Simulation summary

When Sb on B's site in BN in F-43m (neutral) is calculated with HSE (remark: from a small supercell, whose images affect the defect strongly), the antimony–nitrogen distance for the 3 closest nitrogen neighbors is 1.90 Å, the Sb–N stretching force constant for the 3 nearest N neighbors is 28.0 eV/Å², the 4th shortest Sb–N interatomic distance is 1.98 Å and the Sb–N stretching force constant for the 4th nearest N atom is 17.8 eV/Å².
When Sb replacing Si in β-Si$_{3}$N$_{4}$ in P6$_{3}$/m, no. 176 (q = +1) is calculated with r²SCAN, the antimony–nitrogen distance for the 3 closest nitrogen neighbors is 1.93 Å, the Sb–N stretching force constant for the 3 nearest N neighbors is 21.5 eV/Å², the 4th shortest Sb–N interatomic distance is 1.94 Å and the Sb–N stretching force constant for the 4th nearest N atom is 20.1 eV/Å².
When Sb replacing Al in wurtzite AlN (q = -2) is calculated with r²SCAN, the antimony–nitrogen distance for the 2 closest nitrogen neighbors is 2.17 Å, the Sb–N stretching force constant for the 2 nearest N neighbors is 8.3 eV/Å², the separation between antimony and its 3rd closest neighbouring nitrogen atom is 2.48 Å, the Sb–N stretching force constant for the 3rd nearest N atom is 1.9 eV/Å², the 4th shortest Sb–N interatomic distance is 2.81 Å and the Sb–N stretching force constant for the 4th nearest N atom is 1.8 eV/Å².